compound, space group, functional, result
In3Tl3AlAs7, R3m, HSE, theoretical VBM–CBM gap 0.0 eV
SnZrI6, R-3, HLE17, "theoretical direct gap E_g,dir 1.562 eV"
Hf2GeTiO8, Cmmm, GGA-PBEsol, θ_D from elastic constants 572.4 K
WNi3, I4/mmm, r²SCAN, ρ × λ parallel to the c axis 25.77 10⁻¹⁶ Ω m²